DFT results

According to GGA-PBEsol, BeCuGaSe3 (Cc) (+0.5% biaxial strain in the (001) plane) has a volume per atom of 20.0 Å3/atom.
At the r²SCAN level, V6CrGe (vanadium chromium germanide) (#147) shows a volume per atom of 13.1 Å3/atom.
At the r²SCAN level, MgV2O5 (Cmcm) shows a volume per atom of 11.0 Å3/atom.
At the r²SCAN level, Ti2Co2Cu2PbAl (P-4m2) shows a volume per atom of 13.8 Å3/atom.
At the rev-vdW-DF2 level, SnBiTe3 (tin bismuth telluride) (#148) shows a volume per atom of 35.5 Å3/atom.
According to PET-MAD-S 1.6 (machine-learned potential), the Ti-Zn-In compound Ti3ZnIn2 (#123) has a volume per atom of 17.8 Å3/atom.
At the rev-vdW-DF2 level, SnC2O4 (C2/c) (-1% biaxial strain in the (001) plane) shows a volume per atom of 13.3 Å3/atom.
According to WC, the Fe-Ir compound FeIr2 (#69) has a volume per atom of 13.1 Å3/atom.
At the GGA-PBEsol level, Hf2PtNi (P21/m) shows a volume per atom of 17.0 Å3/atom.
At the HSE level, the Pt-Al compound PtAl3 (#194) shows a volume per atom of 15.8 Å3/atom.
According to HISS, TiPtNi2Ge2 (titanium platinum nickel germanide) (#99) has a volume per atom of 13.5 Å3/atom.
At the CHGNet 0.3.0 (machine-learned potential) level, the Ta-Ni-Pt compound TaNiPt (#12) (+1% biaxial strain in the (001) plane) shows a volume per atom of 14.9 Å3/atom.